Calculated properties

1. monoclinic barium indium arsenide (BaIn₂As₂) in P2/m, Se replacing As (site 2 of 4), 1/16 substitution: rev-vdW-DF2 (remark: doubtful: it includes the strain energy of another functional's geometry) energy of substitution -0.5 eV
2. triclinic lithium silver manganese chloride (Li₂AgMnCl₆) in P1: r²SCAN maximum local spin moment 3.878 Bohr magnetons
3. Ir2CoGa4 in R-3m, Rh substituting for Ir, 1 in 8: HSE06 D(E) averaged from about 0.4 eV below to about 0.4 eV above EF 0.388 states/eV per atom
4. orthorhombic francium lithium arsenide (FrLi₂As) in Pmmn, (0 1 0) face, 14.1 Å thick film: r²SCAN+D3(BJ)+SOC surface energy 0.4 J m-2
5. tetragonal CoAu₈ intermetallic in I4/mmm, (1 0 0) face, 13.0 Å thick film: PBEsol (remark: not the ground state) maximum local spin moment 1.864 Bohr magnetons
6. TiCu4 in Pnma, (100) surface, 4.5 Å film: PBEsol work function Φ 4.7 eV
7. Pt₃Se₄Te₂, vanadium replacing Pt (next to 3 Se and 3 Te) in a sheet, 1/9 substitution: PBEsol+SOC (remark: doubtful: the moment doesn't fit the electron count, so bands are partly filled on this k-mesh) calculated HOMO-LUMO gap 0.054 eV
8. Sc5Se4 in I4/m, Te substituting for Se, 1 in 12: HSE06 D(E) averaged from about 0.4 eV below to about 0.4 eV above EF 0.635 states/eV per atom
9. orthorhombic cesium copper sulfide (CsCuS₄) in P2₁2₁2₁, Sb replacing S (next to 1 Cu and 1 S), 1/32 substitution: HSE06 calculated HOMO-LUMO gap 1.422 eV, total spin magnetic moment of the cell 1 Bohr magnetons, maximum local spin moment 0.245 Bohr magnetons
10. SrPb2V2O8 in R-3m: WC (remark: doubtful: it includes the strain energy of another functional's geometry) enthalpy of formation -2.4 eV/atom
11. rhombohedral hafnium zirconium vanadium sulfide (HfZrVS₆) in R3, neutral vanadium vacancy, 36-atom supercell, referenced to the pure elements: PET-OMat-S (machine-learned potential) (remark: doubtful: it includes the strain energy of another functional's geometry) formation energy E_f 5.1 eV
12. cubic HfAuAl intermetallic in F4̄3m: LC-ωPBE calculated widest band gap in the vicinity of the Fermi level 4.860 eV, calculated HOMO-LUMO gap 4.860 eV